First-principles data

crystal  space group  case  method  remark  result
clean (2×2)-reconstructed AlN(000-1) with aluminum adatoms  -  reaction PH3(g) → PH2* + H* (dissociative adsorption; PH2 goes to the Al adatom and H to the N rest atom) at an adatom and the nearest rest atom (bare Al and bare N), 1.00 nm² simulation cell  r2SCAN+rVV10  -  P–Al distance for the bond formed in the reaction, in the product 2.33 Å; H–N distance for the bond formed in the reaction, in the product 1.02 Å
4H-SiC  -  complex formed by substitutional aluminum on the silicon site and interstitial carbon (Al_Si–C_i), 4H structure, net charge +3, Cs-symmetric geometry  HSE06 at r2SCAN's lattice  further local modes may be missing  average distance between the defect C atom and 2 neighboring C atoms 1.324 Å; mean separation of the defect's aluminum atom from 2 neighbouring carbon atoms 1.869 Å
gaseous CrCp(CO)(NO)  -  name: carbonyl(cyclopentadienyl)(nitrosyl)chromium  ωB97X-D3(BJ)  -  energy of zero-point vibrations 2.735 eV
amorphous In-Zn oxide (In:Zn = 1:5)  -  O atom (neighbours Zn at 1.93 Å (which has 4 O), Zn at 1.96 Å (4 O), Zn at 2.00 Å (4 O), In at 2.15 Å (5 O)), defect-free, quenched sample 3  r²SCAN  not checked against measurements; a learned potential made the glass  initial-state chemical shift of the O 1s binding energy from its mean in the defect-free film -0.11 eV
InAs (F-43m) with Sc on 3.12% of the In sites (5.6×10²⁰ cm⁻³)  -  periodic array of neutral dopants, at the undoped r2SCAN+rVV10 lattice, no spin-orbit coupling  HSE06 on r2SCAN geometries  not checked against measurements  M_rms·V_cell for dopant scattering of electrons (q = 0.90 Å⁻¹, states 1.27 eV from Ec) 110 eV Å³
TiO2  P42/mnm  rutile type, shear system (010)[001], other stress components held at zero  r²SCAN  past the first instability in r2SCAN  minimum phonon frequency over q-points commensurate with a small supercell at a shear strain of 3.5% (excluding acoustic modes at Γ, imaginary given as negative) -1.72 THz; minimum phonon frequency over q-points commensurate with a small supercell at a shear strain of 7% (excluding acoustic modes at Γ, imaginary given as negative) -3.64 THz; minimum phonon frequency over q-points commensurate with a small supercell at a shear strain of 14% (excluding acoustic modes at Γ, imaginary given as negative) -6.44 THz; minimum phonon frequency over q-points commensurate with a small supercell at a shear strain of 21% (excluding acoustic modes at Γ, imaginary given as negative) -8.86 THz; minimum phonon frequency over q-points commensurate with a small supercell at a shear strain of 31.5% (excluding acoustic modes at Γ, imaginary given as negative) -11.87 THz
InAl3P4  P-43m  fluorine in an interstitial position (F_i), chemically ordered alloy  HSE  a lower state may be missing; this method missed its lab check  highest thermodynamically stable charge state 1 e; q_min (lowest stable charge state) -1 e
interstitial O in amorphous In-Ga-Zn oxide (In:Ga:Zn = 1:1:4)  -  at a site where it rests at charge 0 as a peroxide ion, with O bonded to Zn at 2.00 Å, In at 2.20 Å, and O bonded to Zn at 1.97 Å, Zn at 1.99 Å  r²SCAN  a learned potential made the glass; not checked against measurements, and a related check on crystals missed; a single hole may be bound too weakly; one site in one model; includes a lasting rearrangement of the glass; a lower form of another sort isn't counted  effective Hubbard correlation energy U of the defect -0.29 eV